DFT results

c-indium oxide, substitutional Si on the In site paired with substitutional Mo on the In site (Si_{In}–Mo_{In}), charge +2, spin 1, on the In site with 6 O at a mean 2.19 Å and the In site with 6 O at a mean 2.19 Å, about C1 symmetry, nucleus: In with 6 O at 2.11 to 2.35 Å, 3.42 Å from the atom with the most spin; PBEsol on HSE06 geometries (remark: the isotropic part lacks core polarization); ¹¹⁵In isotropic hyperfine constant: 146 MHz; ¹¹⁵In anisotropic HF coupling A_aniso (A∥ = A_iso + 2A_aniso): 2.11 MHz